Calculated properties

bare Ru(0001), band of the wag of CH2 bonded to C and three Ru (one mode per cell) at the reacting site before the step Et* → CH2=CH2* + H* (earlier: Et is adsorbed alone), 1.0 nm² cell by r2SCAN+rVV10 (remark: not checked against measurements) => infrared intensity per cell for polarization perpendicular to the surface 1.5 km/mol
SiCl3CH3(ads) → CH3(ads) + SiCl3(ads) on Co(0001) by harmonic transition-state theory on optB88-vdW//rev-vdW-DF2 (remark: the same calculation in rev-vdW-DF2 missed its lab check on barriers; the path may rise further; only an estimate, as no saddle converged; further bonds break past the saddle) => decadic logarithm of the forward rate coefficient in s⁻¹ at 200 °C -0.9, decadic logarithm of the forward rate coefficient in s⁻¹ at 300 °C 1.3, decadic logarithm of the forward rate coefficient in s⁻¹ at 400 °C 2.8, log10 of the reverse rate constant in s⁻¹ at 300 °C, per site at unit coverages -3.7, log₁₀ of the surface reaction probability per collision from the gas phase at 300 °C -9.9